Calculated properties

[the study of adsorption in HSE06 (starting from r2SCAN+rVV10's structures)] monoclinic ReI3(11-1) surface (C2/m): energy of adsorption of CO from the Heyd–Scuseria–Ernzerhof (HSE06) functional = -0.42 eV